Formula  Symmetry  System  Theory  Remark  Result  expt.
Hg2Mn4Sr3P6  C2/m  -  r2SCAN+rVV10  -  m_h* along the heaviest direction 6.68 m₀; splitting between the top two valence bands at the VBM 0.04 eV; smallest splitting between the lowest and next conduction bands near the conduction band minimum 0.00 eV; minimum splitting between the top two valence bands near the VBM 0.00 eV; magnitude of the exchange splitting of the conduction band edge 0.00 eV; absolute VBM offset between spin channels 0.00 eV  -
InTeCl  Pm  -  derived from perturbation theory for the dielectric response (r2SCAN)  -  in-plane optical anisotropy Δn 0.323  -
CuCa  P6_3/mmc  nonmagnetic calculation  r²SCAN  -  crystal density 3.23 g/cm³; atomization energy per atom 3.09 eV atom⁻¹; density of states at the Fermi energy 0.505 per eV per atom  CuCa (α, Pnma): density = 3.52 g/cm³ (X-ray diffraction)
MnHfB4  Cmmm  -  PBE  -  net magnetization 0.00 μB/atom  -
BiSbS2I2  Pmn2_1  -  r²SCAN  without LO-TO splitting  highest Γ-point phonon frequency 327 1/cm  -
Zr3InN  Pm-3m  -  PBEsol  -  mean atomic volume 17.8 Å3/atom  -
Ba2HOI  Cmme  -  DD-r2SCANH with spin-orbit coupling  -  lowest direct band-to-band transition energy minus band gap in DD-r2SCANH 0.22 eV  -
HgNa  Fd-3m  -  PBE  -  heat of formation -0.23 eV atom⁻¹  HgNa (Cmcm): formation enthalpy = -42.6 kJ/mol (298 K)